{"formula": "CsLaSTe", "sg": "R3m, no. 160", "xc": "PBEsol", "E_f [eV per atom]": -1.7}
{"formula": "Hg2GeSnBi4", "sg": "I-4, no. 82", "xc": "LDA", "remark": "doubtful: it includes the strain energy of another functional's geometry", "E_f [eV per atom]": 0.2}
{"formula": "IrRhSn4", "sg": "P4/mmm, no. 123", "xc": "PBEsol", "E_f [eV per atom]": -0.4}
{"formula": "Zn4SnGeO8", "sg": "C2/m, no. 12", "xc": "LDA", "E_f [eV per atom]": -1.7}
{"formula": "CsRbKIrBr6", "sg": "F-43m, no. 216", "xc": "LAK", "E_f [eV per atom]": -1.5}
{"formula": "Nb5WC3", "sg": "P3m1, no. 156", "xc": "LDA", "E_f [eV per atom]": -0.5}
{"formula": "TaIrRhAl", "sg": "I-4m2", "xc": "r²SCAN+SOC", "E_f [eV per atom]": -0.8}
{"formula": "Pd9Al2Sn", "sg": "P-3m1, no. 164", "xc": "LDA", "remark": "doubtful: it includes the strain energy of another functional's geometry", "E_f [eV per atom]": -0.6}
{"formula": "Sr4ZnCdP2As2", "sg": "Pm, no. 6", "xc": "PBEsol", "E_f [eV per atom]": -0.9}
{"formula": "BaSr2Zn3O6", "sg": "C2, no. 5", "xc": "PBEsol", "E_f [eV per atom]": -2.1}
{"formula": "YHf2B6", "sg": "P6/mmm, no. 191", "xc": "r²SCAN-L", "E_f [eV per atom]": -0.9}
{"formula": "Ca2OTe", "sg": "I-42d", "xc": "LDA", "E_f [eV per atom]": -2.4}
{"formula": "LiRuGa2", "sg": "Fm-3m, no. 225", "xc": "HSE06", "remark": "doubtful: it includes the strain energy of another functional's geometry", "E_f [eV per atom]": -0.4}
{"formula": "zirconium germanate (ZrGeO4)", "sg": "I41/a, no. 88", "xc": "LDA", "E_f [eV per atom]": -3.0}
{"formula": "CsLiZnO2", "sg": "I-4m2, no. 119", "xc": "r2SCAN", "E_f [eV per atom]": -1.7}
{"formula": "high-temperature barium germanate", "xc": "HSE06", "E_f [eV per atom]": -2.4}
{"formula": "Bi2S2Te", "sg": "C2/m, no. 12", "xc": "PET-OMat-S+D3(BJ) (machine-learned potential)", "E_f [eV per atom]": -0.3}
{"formula": "rubidium dibromoiodide (RbIBr2)", "sg": "R-3m, no. 166", "xc": "r2SCAN", "E_f [eV per atom]": -1.2}
{"formula": "Ti2Ru3IrAl2", "sg": "I-4m2, no. 119", "xc": "HSE06", "E_f [eV per atom]": -1.1}
{"formula": "Ba3BN3", "sg": "P4/mmm, no. 123", "xc": "r²SCAN+SOC", "E_f [eV per atom]": -1.0}
{"formula": "Ga2AlB2As5", "sg": "Cm, no. 8", "xc": "MS-PBEl", "E_f [eV per atom]": -0.1}
{"formula": "GaAlAs2", "sg": "R-3m", "xc": "PET-MAD-S 1.6 (machine-learned potential)", "E_f [eV per atom]": -0.1}
{"formula": "Ta3CuAl2", "sg": "Pm, no. 6", "xc": "PBEsol", "E_f [eV per atom]": 0.0}
{"formula": "Ir2CdGa", "sg": "P4/mmm, no. 123", "xc": "MACE-MPA-0 (machine-learned potential)", "remark": "doubtful: it relaxed to a cell whose proportions differ from the given one's by over 8%", "E_f [eV per atom]": -0.1}